First-principles data

Crystal, Space group, Case, Functional, Remark, Result
Nb₂CrIr₉, "P4/mmm, No. 123", "neutral Ir vacancy defect (site 4 of 4), 48-atom supercell, elemental reference states", GGA-PBEsol, -, formation enthalpy 3.22 eV
In2Ga4P3Sb3, P3m1, "neutral In vacancy (next to 3 P and 1 Sb), 48-atom cell", MS-B86bl, "doubtful: the moment doesn't fit the electron count, so bands are partly filled on this k-mesh", theoretical energy gap between occupied and unoccupied states 0.000 eV
Ca₂Pd₃Sb, "P6₃/mmc, No. 194", "(101̄0) surface, film thickness 4.8 Å", r²SCAN, -, surface energy γ 1.06 J m⁻²
Pd4Ag5, I4/mmm, -, PET-OMAD-S (machine-learned potential), -, elastic stiffness constant C44 69.56 GPa; Poisson's ratio (Hill) 0.358; isotropic aggregate V_P 4.253 km/s; isotropic aggregate V_S 2.002 km/s; θ_D from the mean sound velocity 268.3 K